Computed values

[TASK] In interstitial near the amorphous Al₂O₃/amorphous InGa₃Zn₂O₈ interface, 3.8 Å into the amorphous InGa3Zn2O8 from interface 1, bonded to 5 O at charge +3 (remark: one site in one model; shallow levels aren't counted; includes a wider rearrangement of the stack; the defect moves or rebonds away from this site): lowest-formation-energy charge state across the whole amorphous InGa₃Zn₂O₈ band gap = 3 e